trigonal Zr2Nb3CrN6 (No. 156), opposite spins on successive (0001) layers; HSE03; calculated energy gap 0.00 eV